{"formula": "Na₃VO₄", "sg": "#31", "xc": "r2SCAN meta-GGA", "volume [Å³ per atom]": 14.7}
{"formula": "PtTl2", "sg": "I4/mcm", "case": "(100) surface", "xc": "DFT (PBE)", "work function [eV]": 3.55}
{"formula": "SnNbS₂", "sg": "#156", "observed": "SnNbS2 (P63/mmc): density = 5.51 g/cm³ (X-ray density, X-ray powder diffraction)", "xc": "r2SCAN meta-GGA", "density [g/cm³]": 5.39, "energy above competing phases [meV/atom]": 35, "cohesive energy [eV/atom]": 4.85, "states at Fermi level [per eV per atom]": 0.41}
{"formula": "GeAs₂Te₄", "sg": "#166", "xc": "r2SCAN+rVV10", "energy of formation [eV per atom]": 0.00}
{"formula": "Li4CaCdO4", "sg": "P2/m", "xc": "r2SCAN meta-GGA", "hole self-trapping energy [eV]": 0.46, "depth of the self-trapped hole's level [eV]": 1.19}
{"formula": "CaV2O6", "sg": "C2/m", "xc": "r2SCAN meta-GGA", "volume [Å³ per atom]": 14.2}
{"formula": "Li2ZnSiO4", "sg": "Pmn21", "xc": "r2SCAN meta-GGA", "net moment [μB per atom]": 0.00}
{"formula": "ZrNF", "sg": "#14", "xc": "HSE06+D3", "net moment [μB per atom]": 0.00}